{"compound": "amorphous In-Ga-Zn oxide (In:Ga:Zn = 3:1:2)", "system": "In atom (with a share of the trapped electrons; neighbours O at 2.06, 2.15 and 2.16 Å; nearest metal In at 2.87 Å; 1.28 Å from the defect) at an O vacancy with one H 4.0 Å away (charge -1; as H on metal; the missing O was bonded to 2 In and 2 Zn; the metals nearest to the vacant site are In at 1.3 Å, In at 1.7 Å, In at 2.8 Å, Zn at 3.8 Å and Ga at 3.8 Å)", "method": "LAK ΔSCF on r2SCAN geometries", "remark": "not checked against measurements; a learned potential made the glass; metals trap two of the electrons, and in HSE06 such forms are almost never as stable as charge +1; without the cell's charged background, about 0.2 eV higher per unit of positive charge", "XPS chemical shift ΔE_b of the In 3d level relative to its mean in the defect-free film [eV]": -0.55}
{"compound": "In2O3 (amorphous)", "system": "In atom (with a share of the trapped electrons; neighbours O at 2.12, 2.17 and 2.19 Å; nearest metal In at 3.19 Å; 2.94 Å from the defect) at interstitial H (charge -1; as a hydroxyl; nearest metals In at 2.6 Å, In at 2.7 Å, In at 2.7 Å, In at 2.9 Å and In at 3.5 Å)", "method": "HSE06 ΔSCF on r2SCAN geometries", "remark": "not checked against measurements; a learned potential made the glass; it may ionize in a larger cell; metals trap two of the electrons, and in HSE06 such forms are almost never as stable as charge +1; includes a lasting rearrangement of the glass; without the cell's charged background, about 0.2 eV higher per unit of positive charge", "XPS chemical shift ΔE_b of the In 3d level relative to its mean in the defect-free film [eV]": -0.70}
{"compound": "amorphous In-Zn oxide (In:Zn = 2:1)", "system": "In atom (neighbours O at 2.03, 2.09, 2.13, 2.29 and 2.35 Å; nearest metal In at 3.13 Å; 2.31 Å from the defect) at an O vacancy (charge +2; the missing O was bonded to 3 In; nearest metals In at 2.0 Å, In at 2.3 Å, Zn at 3.3 Å, In at 3.3 Å and In at 3.6 Å)", "method": "HSE06 ΔSCF on r2SCAN geometries", "remark": "not checked against measurements; a learned potential made the glass; the structure isn't a minimum in HSE06; includes a lasting rearrangement of the glass; without the cell's charged background, about 0.2 eV higher per unit of positive charge", "XPS chemical shift ΔE_b of the In 3d level relative to its mean in the defect-free film [eV]": 0.21}
{"compound": "amorphous InZnO_x (In/Zn = 5/1)", "system": "In atom (neighbours O at 2.13, 2.15, 2.16, 2.18, 2.25 and 2.26 Å; nearest metal In at 3.20 Å; 2.8 Å from the defect) at interstitial H (charge +1; as a hydroxyl; nearest metals In at 2.6 Å, In at 2.7 Å, In at 2.8 Å, In at 2.9 Å and In at 3.0 Å)", "method": "LAK ΔSCF on r2SCAN geometries", "remark": "not checked against measurements; a learned potential made the glass; without the cell's charged background, about 0.2 eV higher per unit of positive charge", "XPS chemical shift ΔE_b of the In 3d level relative to its mean in the defect-free film [eV]": 0.04}
{"compound": "amorphous In-Ga-Zn oxide (In:Ga:Zn = 5:1:6)", "system": "In atom (with a share of the trapped electrons; neighbours O at 2.09, 2.25 and 2.32 Å; H at 2.21 Å; nearest metal In at 2.88 Å; 1.92 Å from the defect) at an O vacancy with one H 2.5 Å away (charge -1; as H on metal; the missing O was bonded to 3 In; the metals nearest to the vacant site are In at 1.9 Å, In at 2.2 Å, In at 2.4 Å, In at 2.5 Å and Ga at 3.6 Å)", "method": "HSE06 ΔSCF on r2SCAN geometries", "remark": "not checked against measurements; a learned potential made the glass; it may ionize in a larger cell; metals trap two of the electrons, and in HSE06 such forms are almost never as stable as charge +1; includes a lasting rearrangement of the glass; without the cell's charged background, about 0.2 eV higher per unit of positive charge", "XPS chemical shift ΔE_b of the In 3d level relative to its mean in the defect-free film [eV]": -0.15}
{"compound": "amorphous In-Ga-Zn oxide (In:Ga:Zn = 2:3:1)", "system": "In atom (with a share of the trapped electrons; neighbours O at 2.08, 2.22, 2.25 and 2.56 Å; nearest metal Ga at 2.68 Å; 5.34 Å from the defect) at interstitial H (charge -1; as a hydroxyl; nearest metals Ga at 2.6 Å, Ga at 2.6 Å, Ga at 2.8 Å, Ga at 3.4 Å and Zn at 3.4 Å)", "method": "r2SCAN ΔSCF", "remark": "not checked against measurements; a learned potential made the glass; it may ionize in a larger cell; metals trap two of the electrons, and in HSE06 such forms are almost never as stable as charge +1; without the cell's charged background, about 0.2 eV higher per unit of positive charge", "XPS chemical shift ΔE_b of the In 3d level relative to its mean in the defect-free film [eV]": -0.77}
{"compound": "amorphous In-Ga-Zn oxide (In:Ga:Zn = 10:1:1)", "system": "In atom (neighbours O at 2.10, 2.17, 2.18, 2.20, 2.33 and 2.49 Å; nearest metal Zn at 3.01 Å; 2.93 Å from the defect) at interstitial H (charge +1; as a hydroxyl; nearest metals Zn at 2.5 Å, In at 2.8 Å, In at 2.9 Å, In at 3.0 Å and In at 3.0 Å)", "method": "LAK ΔSCF on r2SCAN geometries", "remark": "not checked against measurements; a learned potential made the glass; the structure isn't a minimum in HSE06; includes a lasting rearrangement of the glass; without the cell's charged background, about 0.2 eV higher per unit of positive charge", "XPS chemical shift ΔE_b of the In 3d level relative to its mean in the defect-free film [eV]": 0.48}
{"compound": "amorphous indium gallium zinc oxide with an atomic ratio of In:Ga:Zn = 2:2:1", "system": "metal with a share of the trapped electrons at interstitial H (charge -1; with two electrons trapped on metals)", "method": "HSE06 ΔSCF on r2SCAN geometries", "remark": "not checked against measurements; a learned potential made the glass; without the cell's charged background, about 0.2 eV higher per unit of positive charge; some sites may ionize in a larger cell; some sites aren't minima in HSE06; some sites include a lasting rearrangement of the glass; most sites are probably less stable than at charge +1", "average In 3d binding energy shift for 40 sites occupied by In, with respect to the In average in the defect-free film [eV]": -0.44, "lower end of the range of In 3d binding-energy shifts ΔE_b at 40 In sites (zero at the In mean of the film without defects) [eV]": -1.06, "In 3d core-level shift (CLS) from the mean In 3d BE of the defect-free film, maximum across the 40 sites that are In [eV]": 0.03}